DFT results

tetragonal ScMnGe(001) (space group I4/mmm), 6.7 Å slab by GGA-PBEsol => electronic DOS in a window of about ±0.2 eV centered on the Fermi energy 0.789 states/eV per atom, spin polarization ratio near the Fermi energy -45.52 %, largest local magnetic moment (spin contribution) 1.780 μ_B
orthorhombic Fe11Si(010) (space group Cmmm), 11.8 Å slab by r2SCAN meta-GGA => electronic DOS in a window of about ±0.2 eV centered on the Fermi energy 0.655 states/eV per atom, spin polarization ratio near the Fermi energy -56.37 %, largest local magnetic moment (spin contribution) 2.997 μ_B
rhombohedral MgZnGa4O8 (space group R3m), neutral Ga antisite on the Mg site (Ga_Mg), vs. pure elements, 56 atoms/cell by DFT-LDA (remark: doubtful: it includes the strain energy of another functional's geometry) => formation enthalpy 2.99 eV
Ca2Ni2OF11 (space group P1), middle pair by r²SCAN+rVV10 (remark: doubtful) => cell spin magnetic moment 2 μ_B, largest local magnetic moment (spin contribution) 0.866 μ_B, pair interaction energy E_int (negative values indicate attraction) -2.448 eV
tetragonal Sr2Ru2O7 (space group I4_1/amd), N substituting for O (N_O) (next to 4 Sr), 1 out of 28 by HSE06 hybrid DFT (remark: doubtful) => energy of substitution 5.65 eV
L12 ZrAl3 (space group Pm-3m), neutral missing Zr atom (v_Zr), Al-rich limit, 32-atom supercell by HSE06 hybrid DFT (remark: doubtful: it includes the strain energy of another functional's geometry) => formation enthalpy -0.40 eV
cubic TiV2Ru (space group F-43m) by r²SCAN+SOC => mean atomic volume 13.8 Å^3/atom
triclinic Ti2Pd5 (space group P-1), Mn substituting for Ti (Mn_Ti), 1 out of 8 by GGA-PBEsol => energy of substitution 1.37 eV